| crystal | symmetry | theory | result | measured |
|---|---|---|---|---|
| Y₃AsS₆ | Cmc2₁ | r2SCAN shifted to the HSE06 gap | RI (long-wavelength limit) 2.56; high-frequency relative permittivity 6.58; optical constant n at 589 nm 2.80; long-wavelength Δn 0.076; refractive-index anisotropy at 589 nm 0.190; energy at which direct absorption first reaches 1 per micrometre 2.61 eV | - |
| cubic perovskite TlCoF₃ | - | r2SCAN+U shifted to the HSE06 gap | RI (long-wavelength limit) 1.82; high-frequency relative permittivity 3.32; optical constant n at 589 nm 1.86; Abbe coefficient 35; energy at which direct absorption first reaches 1 per micrometre 5.16 eV; theoretical absorption onset relative to the band gap 0.39 eV | - |
| Li3Tl3MgBr8 | R-3m | r2SCAN+rVV10 shifted to the HSE06 gap | RI (long-wavelength limit) 2.01; high-frequency relative permittivity 4.03; optical constant n at 589 nm 2.08; long-wavelength Δn 0.126; refractive-index anisotropy at 589 nm 0.148; Abbe coefficient 19 | - |
| C26H22Cl2IrN6 | P-1 | r2SCAN+rVV10 shifted to the HSE06 gap | RI (long-wavelength limit) 2.13; high-frequency relative permittivity 4.52; optical constant n at 589 nm 1.90; long-wavelength Δn 0.738; refractive-index anisotropy at 589 nm 1.267; energy at which direct absorption first reaches 1 per micrometre 1.24 eV | - |
| CsAgTe | P6̄m2 | r2SCAN+rVV10 shifted to the HSE06 gap | RI (long-wavelength limit) 2.47; high-frequency relative permittivity 6.10; optical constant n at 589 nm 2.72; long-wavelength Δn 0.517; refractive-index anisotropy at 589 nm 0.721; energy at which direct absorption first reaches 1 per micrometre 1.51 eV | - |
| Hg₂PuF₈ | C2 | r2SCAN shifted to the HSE06 gap | RI (long-wavelength limit) 1.68; high-frequency relative permittivity 2.83; optical constant n at 589 nm 1.71; long-wavelength Δn 0.028; refractive-index anisotropy at 589 nm 0.031; Abbe coefficient 36 | - |
| Na₂AsS₃ | C2/m | r2SCAN shifted to the HSE06 gap | RI (long-wavelength limit) 2.11; high-frequency relative permittivity 4.44; optical constant n at 589 nm 2.21; long-wavelength Δn 0.140; refractive-index anisotropy at 589 nm 0.122; Abbe coefficient 13 | - |
| Li3NbO4 | I-43m | r2SCAN shifted to the HSE06 gap | RI (long-wavelength limit) 1.98; high-frequency relative permittivity 3.91; optical constant n at 589 nm 2.02; Abbe coefficient 35; energy at which direct absorption first reaches 1 per micrometre 5.54 eV; theoretical absorption onset relative to the band gap 0.03 eV | - |
| InSiP₃ | Pnma | r2SCAN shifted to the HSE06 gap | RI (long-wavelength limit) 3.56; high-frequency relative permittivity 12.7; optical constant n at 589 nm 4.32; long-wavelength Δn 0.194; refractive-index anisotropy at 589 nm 0.367; energy at which direct absorption first reaches 1 per micrometre 1.52 eV | - |
| Ra₂CeReO₆ | Fm3̄m | r2SCAN+U shifted to the HSE06 gap | RI (long-wavelength limit) 2.70; high-frequency relative permittivity 7.29; energy at which direct absorption first reaches 1 per micrometre 1.42 eV; theoretical absorption onset relative to the band gap 0.17 eV; energy at which direct absorption first reaches 10 per micrometre 1.48 eV | - |
| C₁₄H₁₇ClN₂O₃ | P1̄ | r2SCAN+rVV10 shifted to the HSE06 gap | RI (long-wavelength limit) 1.82; high-frequency relative permittivity 3.32; optical constant n at 589 nm 1.95; long-wavelength Δn 0.550; refractive-index anisotropy at 589 nm 0.796; energy at which direct absorption first reaches 1 per micrometre 2.84 eV | - |
| EuClF | P4/nmm | r2SCAN shifted to the HSE06 gap | RI (long-wavelength limit) 1.73; high-frequency relative permittivity 2.99; optical constant n at 589 nm 1.77; long-wavelength Δn 0.006; refractive-index anisotropy at 589 nm 0.006; Abbe coefficient 22 | - |
| RbCeSn₂Cl₈ | C2/m | r2SCAN+U shifted to the HSE06 gap | RI (long-wavelength limit) 1.70; high-frequency relative permittivity 2.88; optical constant n at 589 nm 1.72; long-wavelength Δn 0.048; refractive-index anisotropy at 589 nm 0.054; Abbe coefficient 37 | - |
| Bi₂WO₆ | Cmc2₁ | r2SCAN shifted to the HSE06 gap | RI (long-wavelength limit) 2.34; high-frequency relative permittivity 5.50; optical constant n at 589 nm 2.43; long-wavelength Δn 0.025; refractive-index anisotropy at 589 nm 0.033; Abbe coefficient 23 | - |
| Sr₃Fe₂RhO₉ | P3̄m1 | r2SCAN+U shifted to the HSE06 gap | RI (long-wavelength limit) 3.15; high-frequency relative permittivity 9.95; optical constant n at 589 nm 2.47; long-wavelength Δn 0.007; refractive-index anisotropy at 589 nm 1.001; energy at which direct absorption first reaches 1 per micrometre 0.87 eV | - |
| Ag₃PSe₄ | I4̄2m | r2SCAN+rVV10 shifted to the HSE06 gap | RI (long-wavelength limit) 2.86; high-frequency relative permittivity 8.16; optical constant n at 589 nm 3.40; long-wavelength Δn 0.001; refractive-index anisotropy at 589 nm 0.061; energy at which direct absorption first reaches 1 per micrometre 1.42 eV | - |
| C₁₀H₂₀O₂ | P2₁ | r2SCAN+rVV10 shifted to the HSE06 gap | RI (long-wavelength limit) 1.57; high-frequency relative permittivity 2.45; optical constant n at 589 nm 1.58; long-wavelength Δn 0.011; refractive-index anisotropy at 589 nm 0.012; Abbe coefficient 73 | - |
| BiCuS₂ | R3̄m | r2SCAN shifted to the HSE06 gap + SOC | RI (long-wavelength limit) 2.97; high-frequency relative permittivity 8.84; optical constant n at 589 nm 3.69; long-wavelength Δn 0.095; refractive-index anisotropy at 589 nm 0.019; energy at which direct absorption first reaches 1 per micrometre 1.92 eV | - |
| LiLuTeS | P3m1 | r2SCAN shifted to the HSE06 gap + SOC | RI (long-wavelength limit) 2.41; high-frequency relative permittivity 5.83; optical constant n at 589 nm 2.58; long-wavelength Δn 0.192; refractive-index anisotropy at 589 nm 0.273; energy at which direct absorption first reaches 1 per micrometre 3.26 eV | - |
| Pb₂UCl₈ | C2/m | r2SCAN+rVV10 shifted to the HSE06 gap | RI (long-wavelength limit) 1.88; high-frequency relative permittivity 3.52; optical constant n at 589 nm 1.91; long-wavelength Δn 0.081; refractive-index anisotropy at 589 nm 0.089; Abbe coefficient 32 | - |
| CaAl2(CO3)2(OH)4·4H2O | P-1 | r2SCAN+rVV10 shifted to the HSE06 gap | RI (long-wavelength limit) 1.56; high-frequency relative permittivity 2.44; optical constant n at 589 nm 1.57; long-wavelength Δn 0.092; refractive-index anisotropy at 589 nm 0.097; Abbe coefficient 80 | - |
| Mn₃VSb₂(PO₄)₆ | R3 | r2SCAN+U shifted to the HSE06 gap | RI (long-wavelength limit) 2.06; high-frequency relative permittivity 4.26; optical constant n at 589 nm 1.25; long-wavelength Δn 0.006; refractive-index anisotropy at 589 nm 0.043; energy at which direct absorption first reaches 1 per micrometre 1.77 eV | - |
| Mg2ZnSnF8 | Cmmm | r2SCAN shifted to the HSE06 gap | RI (long-wavelength limit) 1.60; high-frequency relative permittivity 2.55; optical constant n at 589 nm 1.62; long-wavelength Δn 0.028; refractive-index anisotropy at 589 nm 0.029; Abbe coefficient 29 | - |
| NaGeTaO₅ | C2/c | r2SCAN shifted to the HSE06 gap | RI (long-wavelength limit) 1.87; high-frequency relative permittivity 3.49; optical constant n at 589 nm 1.90; long-wavelength Δn 0.091; refractive-index anisotropy at 589 nm 0.103; Abbe coefficient 35 | - |
| Li₂PbTeO₆ | R3 | r2SCAN shifted to the HSE06 gap | RI (long-wavelength limit) 2.12; high-frequency relative permittivity 4.49; optical constant n at 589 nm 2.23; long-wavelength Δn 0.008; refractive-index anisotropy at 589 nm 0.030; energy at which direct absorption first reaches 1 per micrometre 2.84 eV | - |
| SrMgSi₂O₆ | C2/c | r2SCAN shifted to the HSE06 gap | RI (long-wavelength limit) 1.59; high-frequency relative permittivity 2.52; optical constant n at 589 nm 1.60; long-wavelength Δn 0.030; refractive-index anisotropy at 589 nm 0.031; Abbe coefficient 71 | - |
| cubic K₂MnF₆ | - | r2SCAN+U shifted to the HSE06 gap | RI (long-wavelength limit) 1.52; high-frequency relative permittivity 2.32; optical constant n at 589 nm 1.54; Abbe coefficient 44; energy at which direct absorption first reaches 1 per micrometre 6.04 eV; theoretical absorption onset relative to the band gap 0.27 eV | - |
| NaBaPaO4 | Imma | r2SCAN shifted to the HSE06 gap | RI (long-wavelength limit) 1.83; high-frequency relative permittivity 3.33; optical constant n at 589 nm 1.86; long-wavelength Δn 0.134; refractive-index anisotropy at 589 nm 0.142; Abbe coefficient 37 | - |
| chalcopyrite CuGaTe2 | I-42d | r2SCAN+rVV10 shifted to the HSE06 gap | RI (long-wavelength limit) 3.19; high-frequency relative permittivity 10.2; optical constant n at 589 nm 4.07; long-wavelength Δn 0.017; refractive-index anisotropy at 589 nm 0.023; energy at which direct absorption first reaches 1 per micrometre 1.45 eV | refractive index 2.83 (at 2480 nm), electronic permittivity 8 (chalcopyrite, from refractive index squared) |
| BaSiF₆ | Fm3̄m | r2SCAN shifted to the HSE06 gap | RI (long-wavelength limit) 1.32; high-frequency relative permittivity 1.75; optical constant n at 589 nm 1.33; Abbe coefficient 120; energy at which direct absorption first reaches 1 per micrometre 9.93 eV; theoretical absorption onset relative to the band gap 0.88 eV | - |
| BaSr2Bi2 | P-3m1 | r2SCAN shifted to the HSE06 gap + SOC | RI (long-wavelength limit) 3.00; high-frequency relative permittivity 9.00; optical constant n at 589 nm 3.59; long-wavelength Δn 0.075; refractive-index anisotropy at 589 nm 0.596; energy at which direct absorption first reaches 1 per micrometre 1.27 eV | - |
| Cs₂RbBi₂Br₉ | P321 | r2SCAN shifted to the HSE06 gap + SOC | RI (long-wavelength limit) 2.11; high-frequency relative permittivity 4.44; optical constant n at 589 nm 2.33; long-wavelength Δn 0.003; refractive-index anisotropy at 589 nm 0.009; energy at which direct absorption first reaches 1 per micrometre 2.52 eV | - |